First-principles data

crystal  space group  theory  E(VB) − E(VB−1) [eV]
CsKSnF4  I4mm  r2SCAN+rVV10  1.49
β-tungsten(VI) oxide  Pbcn, #60  DFT (r2SCAN)  0.00
AgBiGe2O6  C2/c  DFT (r2SCAN)  0.13
cubic barium orthotellurate  Fm-3m, #225  DFT (r2SCAN)  0.00
C9H13NO2S  P21  r2SCAN+rVV10  0.03
tetragonal Rb2AlBr5  I4mm, #107  r2SCAN+rVV10  0.17
tetragonal Ba3GaO4F  I4/mcm, #140  DFT (r2SCAN)  0.00
monoclinic C9H18N4O5  P21, #4  r2SCAN+rVV10  0.00
SrBrCl  P21/m  r2SCAN+rVV10  0.00
monoclinic LiSr2Nb3O10  C2, #5  DFT (r2SCAN)  0.00
tetragonal Hg2Cd2ZnTe5  I-4m2, #119  r2SCAN+rVV10  0.00
tetragonal LiAg2VS4  I-42m, #121  DFT (r2SCAN)  0.30
rhombohedral CaY2HfO6  R3, #146  DFT (r2SCAN)  0.01
triclinic C15H11NOS2  P-1, #2  r2SCAN+rVV10  0.11
triclinic Ti2ON2  P1, #1  DFT (r2SCAN)  0.09
trigonal CsHgBr3  P3121, #152  r2SCAN+rVV10  0.22
tetragonal Zr2Pd2AlBi  I-42d, #122  DFT (r2SCAN)  0.00
cubic Ba2HfZrSe6  Fm-3m, #225  r2SCAN+rVV10  0.00
monoclinic thallium gallium diselenide  -  r2SCAN+rVV10  0.49
triclinic Hg3OCl2  P-1, #2  r2SCAN+rVV10  0.24
triclinic CaSi2B2O8  P-1, #2  DFT (r2SCAN)  0.28
tetragonal Li2LaTbO2Se2  P4mm, #99  DFT (r2SCAN)  0.00
monoclinic Cs2Sc2TiS6  C2/m, #12  r2SCAN+rVV10  0.00
PrNdNb2O8  I-4  DFT (r2SCAN)  0.00
trigonal RbDySnCl6  P312, #149  r2SCAN+rVV10  1.46
orthorhombic KVO(SO4)2  P212121, #19  DFT (r2SCAN)  0.00
orthorhombic K4Zn2GeSi  Amm2, #38  DFT (r2SCAN)  0.77
monoclinic C3H6NO5PZn  P21/c, #14  r2SCAN+rVV10  0.00
TeSe2  R-3m  r2SCAN+rVV10  1.11
monoclinic Ba2(CN2)Br2  C2/m, #12  r2SCAN+rVV10  0.00
CaLaAgTe3  P21/m  r2SCAN+rVV10  0.01
orthorhombic chlorine trifluoride  Pnma, #62  r2SCAN+rVV10  0.00